bare cubic TaN(100), distorted, surface Ta atom (bonded to 3 N, and to 2 O of the adsorbate; 0.2 Å above the adsorbate-free surface's top heavy atom) beside reacted O3 (split into 3 × O (on Ta)), coverage 0.65 per nm² / r2SCAN+rVV10 (remark: the thin slab distorts; the surface is metastable, as it has a lower form; other products may be lower) / length of the shortest tantalum–nitrogen bond 1.98 Å / d<sub>max</sub>(Ta–N) 2.38 Å / min. Ta-O bond length (O in adsorbate) 1.97 Å / d<sub>max</sub>(Ta–O_ads) 1.98 Å